Computed values

When electrons in LaPS [Pnma] is calculated with HSE06 with spin–orbit coupling, the peak τ-scaled power factor σS²/τ at 600 K under the constraint abs(S) ≥ 100 μV K⁻¹ is 6.5 ×10¹⁰ W/(m K² s) and the peak τ-scaled power factor σS²/τ at 900 K under the constraint abs(S) ≥ 100 μV K⁻¹ is 13 ×10¹⁰ W/(m K² s).

When lithium hexatitanate [C2/m] is calculated with r²SCAN, the mean phonon frequency ⟨ω⟩ for Li atoms is 347 1/cm, the mean phonon frequency ⟨ω⟩ for Ti atoms is 321 1/cm and the mean phonon frequency ⟨ω⟩ for O atoms is 436 1/cm.

When ScAl2CON [R-3m] (evaluated at temperature T = 300 K) is calculated with r²SCAN, the median mean free path of heat carriers is 93 nm, the median group velocity of heat-carrying phonons is 5.5 km s⁻¹ and the τ_median of heat-conducting phonons is 16 ps.

We ran r²SCAN+rVV10 on BaAgScSe3 [Cmcm] and found that its phonon contribution to the Helmholtz free energy (T = 50 K) is 22 meV/atom, its phonon contribution to the Helmholtz free energy (T = 100 K) is 16 meV/atom, its phonon contribution to the Helmholtz free energy (T = 200 K) is -10 meV/atom, its phonon contribution to the Helmholtz free energy (T = 298 K) is -47 meV/atom, its phonon contribution to the Helmholtz free energy (T = 600 K) is -205 meV/atom and its phonon contribution to the Helmholtz free energy (T = 1000 K) is -474 meV/atom.